DFT results

Task: estimate the PBEsol result for La4Ag3Sn (I4/mmm).
Answer: E_form -0.37 eV per atom

Task: estimate the WC result for Ir3InAl2 (P4/mmm) (remark: doubtful: it includes the strain energy of another functional's geometry).
Answer: E_form -0.65 eV per atom

Q: What does HSE06 give for Ba2UMnS4O2 (I4/mmm) (remark: doubtful: it includes the strain energy of another functional's geometry)?
A: The E_form is -2.27 eV per atom.

Q: What does PBEsol give for TiAlBr2Cl4 (P-1)?
A: The E_form is -1.41 eV per atom.

Task: estimate the HSE06 result for thallium nickelate (Pnma) (remark: doubtful: it includes the strain energy of another functional's geometry).
Answer: E_form -0.73 eV per atom

Task: estimate the r2SCAN result for ordered Na0.8Li0.2I (Immm).
Answer: E_form -1.57 eV per atom

Q: What does optB86b-vdW give for Mn3Re3Cd2Ge4 (Cmmm) (remark: doubtful: it includes the strain energy of another functional's geometry)?
A: The E_form is 0.26 eV per atom.

Q: What does SevenNet-0+D3(BJ) (machine-learned potential) give for CdHg5O6 (P-1)?
A: The E_form is -0.48 eV per atom.

Task: estimate the AM05 result for A15 V3Pt (Pm-3n) (remark: doubtful: it includes the strain energy of another functional's geometry).
Answer: E_form -0.44 eV per atom

Task: estimate the LDA result for KInTe2 (I4/mcm).
Answer: E_form -0.70 eV per atom

Task: estimate the mBEEF result for lithium fluorosulfate (C2/m) (remark: doubtful: it includes the strain energy of another functional's geometry).
Answer: E_form -2.06 eV per atom

Q: What does r²SCAN+D3(BJ)-ATM give for WRu2Zn (P4/mmm)?
A: The E_form is -0.11 eV per atom.

Q: What does r2SCAN give for Ga2AlAsSb2 (C222)?
A: The E_form is -0.31 eV per atom.

Q: What does HSE06 give for BaZnGa (P63/mmc) (remark: doubtful: it includes the strain energy of another functional's geometry)?
A: The E_form is -0.30 eV per atom.

Task: estimate the LDA result for Sr6Si2SO (C2/m) (remark: doubtful: it includes the strain energy of another functional's geometry).
Answer: E_form -1.26 eV per atom

Task: estimate the AM05 result for Ti2TaMoPt4Al8 (Fmm2) (remark: doubtful: it includes the strain energy of another functional's geometry).
Answer: E_form -0.46 eV per atom

Q: What does LDA give for La2GaN3 (C2/c) (remark: doubtful: it includes the strain energy of another functional's geometry)?
A: The E_form is -1.36 eV per atom.

Task: estimate the r²SCAN+D3(BJ) result for a 2D slab of CuAsO2 (P-1) (1 ML).
Answer: E_form -0.77 eV per atom

Q: What does LDA give for Ga2GeO5 (Pnnm) (remark: doubtful: it includes the strain energy of another functional's geometry)?
A: The E_form is -2.05 eV per atom.

Q: What does PET-OMat-S (machine-learned potential) give for Fe6PtPdNi4 (P4mm)?
A: The E_form is -0.06 eV per atom.

Q: What does HSE06 give for Cs2MoOCl5 (I4mm)?
A: The E_form is -1.74 eV per atom.

Task: estimate the r2SCAN result for YPt2Ga (P6_3/mmc).
Answer: E_form -1.14 eV per atom

Q: What does SCAN+rVV10 give for Ta2SbO7F (Cmmm)?
A: The E_form is -2.71 eV per atom.

Task: estimate the PBEsol result for ordered ScIn0.8Ga0.2 (P4/mmm).
Answer: E_form -0.53 eV per atom

Task: estimate the PBEsol result for MgBeSnPbP4 (I-4).
Answer: E_form -0.12 eV per atom

Task: estimate the PET-OMat-S (machine-learned potential) result for CrGe2 (Pnma).
Answer: E_form 0.03 eV per atom

Task: estimate the PET-OMat-S (machine-learned potential) result for Ni8SiGe7 (R3).
Answer: E_form -0.19 eV per atom

Task: estimate the LDA result for BaSrMgZnN (Pmmm) (remark: doubtful: it includes the strain energy of another functional's geometry).
Answer: E_form -0.42 eV per atom

Q: What does BEEF-vdW give for TaNb2Ge6 (C222) (remark: doubtful: it includes the strain energy of another functional's geometry)?
A: The E_form is -0.25 eV per atom.

Q: What does r2SCAN give for CaNiO3 (R-3c)?
A: The E_form is -1.81 eV per atom.

Task: estimate the r²SCAN+rVV10 result for Ag4TeO4S (P213).
Answer: E_form -0.78 eV per atom

Task: estimate the BEEF-vdW result for LaCo2Ga5 (Immm) (remark: doubtful: it includes the strain energy of another functional's geometry).
Answer: E_form -0.41 eV per atom